Calculated properties

| formula | case | method | remark | zinc-67 quadrupolar coupling C_Q [MHz] |
|---|---|---|---|---|
| InGaZnO4 with an amorphous structure | Zn atom (bonded to 4 O; to 5 O without the defect; 3.29 Å from the defect) at interstitial H (charge -1; as a hydroxyl; nearest metals Zn at 2.4 Å, Ga at 2.7 Å, In at 2.8 Å, In at 2.9 Å and Zn at 3.3 Å) | HSE06 on r2SCAN geometries | such values missed their lab check; a learned potential made the glass; metals trap two of the electrons, and in HSE06 such forms are almost never as stable as charge +1; includes a lasting rearrangement of the glass | 42.7 |